Computed values

OFR2 gives MgLaSn (P63/mmc, no. 194) an average volume per atom of 26.9 A^3/atom. DFT-PBEsol gives K4CdP2 (R-3m, no. 166) an average volume per atom of 35.1 A^3/atom. PET-OMat-S (machine-learned potential) gives V3Mo5 (P4/mmm, no. 123) an average volume per atom of 14.8 A^3/atom. AM05 predicts that VIr2Zn (P4/mmm, no. 123) (under 4 GPa pressure) has an average volume per atom of 13.3 A^3/atom. DFT-r2SCAN predicts that BaMnSO (P21/m, no. 11) (-1% biaxial strain parallel to (010)) has an average volume per atom of 19.8 A^3/atom. r²SCAN+D3(BJ)-ATM predicts that In4Se3S (R3m) (-1% uniaxial strain along [11-20]) has an average volume per atom of 28.8 A^3/atom. DFT-PBEsol predicts that Pt4GaGe (P4/mmm, no. 123) has an average volume per atom of 16.2 A^3/atom. GFN1-xTB (tight binding) predicts that SnSi6C (Pm, no. 6) (-0.75% biaxial strain parallel to (100)) has an average volume per atom of 19.3 A^3/atom.